| Formula | Space group | System | Functional | Film thickness t between the outermost non-hydrogen atom centers [Å] | d_min (non-H atoms only) [Å] |
|---|---|---|---|---|---|
| GeSi₃ | P3m1, #156 | (112̄0) facet, film thickness: 3.8 Å, termination: H | LDA | 1.937 | 2.326 |
| 4H-SiC | P6₃mc, #186 | (101̄0) facet, film thickness: 8.0 Å, termination: H | PBEsol | 7.077 | 1.874 |
| Sn₂GeSi | R3m, #160 | (112̄0) facet, film thickness: 4.2 Å, termination: H | PBEsol | 2.294 | 2.391 |
| SiGe | C2/m, #12 | (001) facet, film thickness: 20.1 Å, termination: H | PBEsol | 19.80 | 2.353 |
| Si | C2/m | (001) surface, 11.1 Å film, hydrogen-capped | PBE | 10.29 | 2.326 |
| lonsdaleite-type Sn | - | (101̄1) facet, film thickness: 8.8 Å, termination: H | PBEsol | 8.560 | 2.801 |
| Ge₅Si | Imm2, #44 | (010) facet, film thickness: 12.1 Å, termination: H | r2SCAN | 9.867 | 2.389 |
| diamond (C) | - | (111) facet, film thickness: 18.6 Å, termination: H | PBE | 16.98 | 1.538 |
| Si₂GeSn | R3m, #160 | (112̄0) facet, film thickness: 8.2 Å, termination: H | PBEsol | 6.320 | 2.388 |
| SnGe₃ | P3m1, #156 | (112̄0) facet, film thickness: 4.2 Å, termination: H | PBE | 2.164 | 2.455 |
| diamond-cubic Ge | - | (111) facet, film thickness: 10.0 Å, termination: H | PBE | 7.353 | 2.479 |
| wurtzite GeC | P63mc | (10-10) surface, 11.3 Å film, hydrogen-capped | PBE | 9.341 | 1.978 |
| GeSi₅ | I4̄m2, #119 | (100) facet, film thickness: 3.9 Å, termination: H | PBEsol | 1.944 | 2.339 |
| Ge₄Si | C2/m, #12 | (100) facet, film thickness: 5.7 Å, termination: H | PBEsol | 4.597 | 2.342 |
| SnSiGe2 | Fmm2 | (010) surface, 9.9 Å film, hydrogen-capped | PBEsol | 8.491 | 2.414 |
| SiSn | F-43m | (110) surface, 10.7 Å film, hydrogen-capped | PBE | 8.513 | 2.603 |